According to r2SCAN+rVV10, MgSiAsP (Cc) has a B0 of 73 GPa.
According to r2SCAN+rVV10, Cs3HgI5 (Pbca) has a B0 of 11 GPa.
According to r2SCAN+rVV10, ThSrBr6 (Pmma) has a B0 of 29 GPa.
At the r2SCAN+rVV10 level, Sr5As3Cl (P63/mcm) shows a B0 of 43 GPa.